a-In2O3, O atom (bonded to 4 In; 3.41 Å from the defect) at interstitial H (charge -1; as a hydroxyl; nearest metals In at 2.6 Å, In at 2.7 Å, In at 2.7 Å, In at 2.9 Å and In at 3.5 Å); LAK on r2SCAN geometries (remark: such values missed their lab check; a learned potential made the glass; it may ionize in a larger cell; metals trap two of the electrons, and in HSE06 such forms are almost never as stable as charge +1; includes a lasting rearrangement of the glass); ¹⁷O C_Q -1.33 MHz
amorphous In-Zn oxide (In:Zn = 1:5), O atom (bonded to 1 In and 3 Zn; 3.76 Å from the defect) at interstitial H (charge -1; as a hydroxyl; nearest metals Zn at 2.4 Å, Zn at 2.4 Å, Zn at 2.5 Å, Zn at 2.6 Å and Zn at 2.6 Å); r2SCAN (remark: such values missed their lab check; a learned potential made the glass; it may ionize in a larger cell; metals trap two of the electrons, and in HSE06 such forms are almost never as stable as charge +1; includes a lasting rearrangement of the glass); ¹⁷O C_Q -2.94 MHz; quadrupole asymmetry parameter η 0.61
amorphous Ga-Zn oxide (Ga:Zn = 1:1), O atom (bonded to 1 Ga and 3 Zn; 2.89 Å from the defect) at interstitial H (charge -1; as a hydroxyl; nearest metals Zn at 2.5 Å, Ga at 2.5 Å, Zn at 2.5 Å, Ga at 2.6 Å and Ga at 3.0 Å); HSE06 on r2SCAN geometries (remark: such values missed their lab check; a learned potential made the glass; metals trap two of the electrons; includes a lasting rearrangement of the glass); ¹⁷O C_Q 4.73 MHz
amorphous InGaZnO4, O atom (bonded to 1 In, 1 Ga and 1 Zn; 2.69 Å from the defect) at interstitial H (charge -1; as H on metal; nearest metals In at 1.8 Å, In at 2.2 Å, Zn at 2.4 Å, Ga at 3.1 Å and Ga at 3.3 Å); LAK on r2SCAN geometries (remark: such values missed their lab check; a learned potential made the glass; usually not the lowest form at this charge; includes a lasting rearrangement of the glass); ¹⁷O C_Q 5.56 MHz
amorphous phase of In-Ga-Zn-O with 4:1:1 cation stoichiometry, O atom (bonded to 3 In and 1 Ga; 2.98 Å from the defect) at interstitial H (charge -1; as a hydroxyl; nearest metals In at 2.5 Å, In at 2.5 Å, Zn at 2.5 Å, In at 2.8 Å and In at 3.0 Å); r2SCAN (remark: such values missed their lab check; a learned potential made the glass; metals trap two of the electrons, and in HSE06 such forms are almost never as stable as charge +1; includes a lasting rearrangement of the glass); ¹⁷O C_Q -2.26 MHz; quadrupole asymmetry parameter η 0.47
amorphous phase of In-Ga-Zn-O with 2:1:2 cation stoichiometry, O atom (bonded to 2 Ga and 2 Zn; 3.55 Å from the defect) at an O vacancy holding one H (charge -1; as H on metal; the missing O was bonded to 1 In, 1 Ga and 1 Zn; nearest metals Ga at 1.8 Å, Zn at 1.9 Å, Zn at 2.5 Å, In at 2.7 Å and Ga at 3.6 Å); HSE06 on r2SCAN geometries (remark: such values missed their lab check; a learned potential made the glass; it may ionize in a larger cell; metals trap two of the electrons, and in HSE06 such forms are almost never as stable as charge +1; the sign means little, as η is near 1); ¹⁷O C_Q -2.53 MHz
amorphous phase of In-Ga-Zn-O with 2:3:1 cation stoichiometry, O atom (bonded to 2 Ga and 1 Zn; 2.85 Å from the defect) at an O vacancy (charge +2; the missing O was bonded to 1 In, 2 Ga and 1 Zn; nearest metals In at 2.0 Å, Ga at 2.0 Å, Zn at 2.2 Å, Ga at 2.4 Å and Ga at 3.4 Å); LAK on r2SCAN geometries (remark: such values missed their lab check; a learned potential made the glass; includes a lasting rearrangement of the glass); ¹⁷O C_Q 4.39 MHz
amorphous indium zinc oxide with an atomic In:Zn ratio of 2:1, O atom (bonded to 3 In; 3.86 Å from the defect) at an O vacancy holding two H (charge +2; as one H on metal and a hydroxyl; the missing O was bonded to 2 In and 2 Zn; nearest metals Zn at 2.2 Å, In at 2.2 Å, Zn at 2.3 Å, In at 2.6 Å and In at 2.9 Å); LAK on r2SCAN geometries (remark: such values missed their lab check; a learned potential made the glass; includes a lasting rearrangement of the glass); ¹⁷O C_Q 4.44 MHz
amorphous indium zinc oxide with an atomic In:Zn ratio of 1:2, O atom (bonded to 4 Zn; 3.66 Å from the defect) at an O vacancy holding one H (charge +1; as H on metal; the missing O was bonded to 4 Zn; nearest metals Zn at 1.8 Å, Zn at 1.8 Å, Zn at 2.0 Å, Zn at 2.4 Å and Zn at 3.1 Å); HSE06 on r2SCAN geometries (remark: such values missed their lab check; a learned potential made the glass); ¹⁷O C_Q 2.68 MHz
amorphous In-Ga-Zn oxide (In:Ga:Zn = 3:1:1), O atom (bonded to 1 In, 1 Ga and 1 Zn; 3.11 Å from the defect) at an O vacancy holding one H (charge -1; as H on metal; the missing O was bonded to 2 In and 2 Zn; nearest metals Zn at 1.7 Å, Zn at 1.9 Å, In at 2.4 Å, Zn at 2.5 Å and Ga at 3.2 Å); LAK on r2SCAN geometries (remark: such values missed their lab check; a learned potential made the glass; it may ionize in a larger cell; metals trap two of the electrons, and in HSE06 such forms are almost never as stable as charge +1; includes a lasting rearrangement of the glass); ¹⁷O C_Q 3.67 MHz
amorphous phase of In-Ga-Zn-O with 1:4:1 cation stoichiometry, O atom (bonded to 3 Ga; 3.80 Å from the defect) at an O vacancy holding two H (charge +2; as one H on metal and a hydroxyl; the missing O was bonded to 2 Ga and 1 Zn; nearest metals Ga at 1.8 Å, Ga at 1.9 Å, Zn at 2.6 Å, Ga at 2.9 Å and Ga at 3.7 Å); LAK on r2SCAN geometries (remark: such values missed their lab check; a learned potential made the glass); ¹⁷O C_Q 5.29 MHz
amorphous indium gallium oxide with an atomic In:Ga ratio of 2:1, O atom (bonded to 1 In and 2 Ga; 2.97 Å from the defect) at interstitial H (charge +1; as a hydroxyl; nearest metals In at 2.5 Å, Ga at 2.6 Å, In at 2.6 Å, Ga at 2.8 Å and In at 2.8 Å); LAK on r2SCAN geometries (remark: such values missed their lab check; a learned potential made the glass); ¹⁷O C_Q 5.26 MHz
amorphous indium gallium oxide with an atomic In:Ga ratio of 3:1, O atom (bonded to 2 In and 1 Ga; 3.91 Å from the defect) at an O vacancy (charge 0; the missing O was bonded to 2 In and 1 Ga; nearest metals In at 1.6 Å, Ga at 1.6 Å, In at 2.3 Å, In at 3.2 Å and Ga at 3.5 Å); LAK on r2SCAN geometries (remark: such values missed their lab check; a learned potential made the glass); ¹⁷O C_Q 5.36 MHz
amorphous indium zinc oxide with an atomic In:Zn ratio of 1:3, O atom (bonded to 1 In and 3 Zn; 2.59 Å from the defect) at two interstitial H from a split H2 (charge 0; as one H on metal and a hydroxyl; the metals nearest to either H are Zn at 1.6 Å, Zn at 1.7 Å, Zn at 2.5 Å, Zn at 2.5 Å and In at 2.7 Å); r2SCAN (remark: such values missed their lab check; a learned potential made the glass; includes a lasting rearrangement of the glass); ¹⁷O C_Q 2.32 MHz; quadrupole asymmetry parameter η 0.85
amorphous phase of In-Ga-Zn-O with 3:2:1 cation stoichiometry, O atom (bonded to 2 In and 1 Ga at 1.83 to 2.14 Å), quenched structure 6, no defects; r2SCAN with semicore states (remark: such values missed their lab check; a learned potential made the glass); ¹⁷O C_Q 4.82 MHz
amorphous In-Ga oxide (In:Ga = 1:2), O atom (bonded to 2 In and 1 Ga; 2.89 Å from the defect) at interstitial H (charge -1; as H on metal; nearest metals Ga at 1.7 Å, In at 1.9 Å, Ga at 3.1 Å, Ga at 3.2 Å and In at 3.2 Å); HSE06 on r2SCAN geometries (remark: such values missed their lab check; a learned potential made the glass; usually not the lowest form at this charge; includes a lasting rearrangement of the glass); ¹⁷O C_Q 3.99 MHz